{"compound": "Y6Ge3SeS2", "space_group": "C2/m", "method": "r²SCAN", "states at the Fermi level per eV per atom of its element (Y 4d)": 0.18, "states at the Fermi level per eV per atom of its element (Ge 4s)": 0.001, "states at the Fermi level per eV per atom of its element (Ge 4p)": 0.22, "states at the Fermi level per eV per atom of its element (Se 4p)": 0.044, "states at the Fermi level per eV per atom of its element (S 3p)": 0.039}
{"compound": "niobium arsenide (NbAs)", "space_group": "Cmcm, No. 63", "method": "r²SCAN", "states at the Fermi level per eV per atom of its element (Nb 4d)": 0.68, "states at the Fermi level per eV per atom of its element (As 4s)": 0.013, "states at the Fermi level per eV per atom of its element (As 4p)": 0.096}
{"compound": "Y3Ir2PdIn2Sn", "space_group": "Amm2", "method": "r²SCAN", "states at the Fermi level per eV per atom of its element (Y 4d)": 0.78, "states at the Fermi level per eV per atom of its element (Ir 5d)": 0.51, "states at the Fermi level per eV per atom of its element (Pd 4d)": 0.21, "states at the Fermi level per eV per atom of its element (In 5s)": 0.033, "states at the Fermi level per eV per atom of its element (In 5p)": 0.71, "states at the Fermi level per eV per atom of its element (Sn 5s)": 0.034}
{"compound": "Ca2Zn5In", "space_group": "Cmcm, No. 63", "method": "r²SCAN", "states at the Fermi level per eV per atom of its element (Ca 3d)": 0.65, "states at the Fermi level per eV per atom of its element (Zn 3d)": 0.008, "states at the Fermi level per eV per atom of its element (In 5s)": 0.029, "states at the Fermi level per eV per atom of its element (In 5p)": 0.72}
{"compound": "RhPd4Pt3", "space_group": "Pmm2, No. 25", "method": "r²SCAN", "states at the Fermi level per eV per atom of its element (Rh 4d)": 1.42, "states at the Fermi level per eV per atom of its element (Pd 4d)": 1.16, "states at the Fermi level per eV per atom of its element (Pt 5d)": 1.25}
{"compound": "Mn3CrSe6", "space_group": "R-3, No. 148", "method": "r²SCAN", "states at the Fermi level per eV per atom of its element (Mn 3d)": 0.25, "states at the Fermi level per eV per atom of its element (Cr 3d)": 0.27, "states at the Fermi level per eV per atom of its element (Se 4p)": 0.41}
{"compound": "Hf2FeAl3", "space_group": "P63/mmc, No. 194", "method": "r²SCAN", "states at the Fermi level per eV per atom of its element (Hf 5d)": 0.83, "states at the Fermi level per eV per atom of its element (Fe 3d)": 0.93, "states at the Fermi level per eV per atom of its element (Al 3p)": 0.14}
{"compound": "Ag3CrTi3S8", "space_group": "R-3m, No. 166", "method": "r²SCAN", "states at the Fermi level per eV per atom of its element (Ag 4d)": 0.011, "states at the Fermi level per eV per atom of its element (Cr 3d)": 0.071, "states at the Fermi level per eV per atom of its element (Ti 3d)": 0.78, "states at the Fermi level per eV per atom of its element (S 3p)": 0.059}